First-principles data

At the rMS-RPBEl level, the point defect $\mathrm{V_{Nb}}^{×}$ (next to 4 Mo and 4 Nb) in Nb$_2$WMo (F-43m) (32-atom cell, μ$_i$ = μ$_i$(pure element)) (remark: doubtful: it includes the strain energy of another functional's geometry) shows a formation enthalpy of 3.57 eV. At the HSE06 level, the point defect $\mathrm{W_{Ni}}$ in L12 Ni$_3$Sn (1 out of 24) shows a DOS near E$_F$ (about ±0.4 eV) of 0.443 states/eV per atom. At the HSE06 level, USbS (P4/nmm) shows a largest on-site spin moment of 2.463 Bohr magnetons. At the optB86b-vdW level, the point defect $\mathrm{Bi_{Te}}$ in Sr$_2$OTe (P4/nmm) (1 out of 8) shows a total magnetization of the cell of 1 Bohr magnetons. According to r2SCAN+D3(BJ)-ATM, the point defect $\mathrm{Sb_{B}}$ in wurtzite boron phosphide (1 out of 36) (remark: doubtful) has a substitution energy E$_{sub}$ of 6.98 eV. At the PBEsol level, the point defect $\mathrm{N_{O}}$ in RbAgO$_2$ (Cmcm) (1 out of 16) shows a total magnetization of the cell of 1 Bohr magnetons and a largest on-site spin moment of 0.656 Bohr magnetons. At the r2SCAN+rVV10 level, the point defect $\mathrm{Co_{Cu}}$ in NiCu$_2$Sn$_4$ (R-3m) (1 out of 8) shows a DOS near E$_F$ (about ±0.4 eV) of 0.400 states/eV per atom. According to r²SCAN, the point defect $\mathrm{Ca_{K}}$ (9-fold site) in KInBr$_3$ (P-3) (1 out of 8) has a calculated widest DOS gap near the Fermi level E$_F$ of 1.965 eV and a calculated energy of the lowest unoccupied state relative to the highest occupied state of 0.277 eV.